* bromellite (BeO), interstitial ruthenium atom (Ru_i): DFT (r2SCAN) nearest-neighbor Ru-Be distance (charge state -1) 1.86 Å, nearest-neighbor Ru-Be distance (charge state -2) 1.89 Å, nearest-neighbor Ru-Be distance (charge state -4) 1.90 Å